Computed values

When RaCd2As2 (space group P63/mmc) is calculated with HSE06, the net magnetization is 0.00 μ_B/atom. We ran HSE06+D3 on CsAgCl3 (space group I4/mmm) and found that its net magnetization is 0.00 μ_B/atom. We ran PBE on BiInS3 (space group #62) and found that its net magnetization is 0.00 μ_B/atom. We ran r2SCAN on K2BaGe4 (space group #156) and found that its net magnetization is 0.00 μ_B/atom. We ran PBE on double perovskite Ca2FeWO6 and found that its net magnetization is 0.40 μ_B/atom. When palladium(II) chloride (PdCl2) (space group #15) is calculated with optB86b-vdW, the net magnetization is 0.00 μ_B/atom. When V3BeN (space group Cmcm) is calculated with r2SCAN, the net magnetization is 0.00 μ_B/atom. We ran r²SCAN+rVV10 on TiBeAs (space group P4/nmm) and found that its net magnetization is 0.00 μ_B/atom. When K4HgAs2 (space group #166) is calculated with r2SCAN, the net magnetization is 0.00 μ_B/atom. When Cs3Gd2O5 (space group Pm) is calculated with r2SCAN, the net magnetization is 0.00 μ_B/atom. We ran r2SCAN on LiNb3N4 (space group Pnnm) and found that its net magnetization is 0.00 μ_B/atom. We ran r2SCAN on CuHgO2 (space group #14) and found that its net magnetization is 0.00 μ_B/atom. We ran r²SCAN+rVV10 on ThI2F2 (space group #122) and found that its net magnetization is 0.00 μ_B/atom. We ran r2SCAN on TlAgTe2 (space group I-42d) and found that its net magnetization is 0.00 μ_B/atom. When Cs2FeO(AsO4) (space group #40) is calculated with r²SCAN+U, the net magnetization is 0.00 μ_B/atom. When fluorite-type lutetium dihydride is calculated with r2SCAN, the net magnetization is 0.00 μ_B/atom. When Li3Mg2CuTl (space group #160) is calculated with r2SCAN, the net magnetization is 0.00 μ_B/atom. When (H3O)Cl3 (space group R3m) is calculated with r²SCAN+D4, the net magnetization is 0.00 μ_B/atom. When LaMn2Ni3 (space group P6/mmm) is calculated with r2SCAN, the net magnetization is 1.44 μ_B/atom. When TaNCl (space group #59) is calculated with r2SCAN, the net magnetization is 0.00 μ_B/atom. We ran r²SCAN+U on potassium hypochromate (K3CrO4) (space group #121) (remark: the magnetic order is undecided) and found that its net magnetization is 0.00 μ_B/atom. We ran r2SCAN on yttrium sulfide (Y2S3) (space group #70) and found that its net magnetization is 0.00 μ_B/atom. When RhIrSi (space group #62) is calculated with PBE, the net magnetization is 0.00 μ_B/atom. We ran PBE on W2MnB6 (space group #63) and found that its net magnetization is 0.06 μ_B/atom.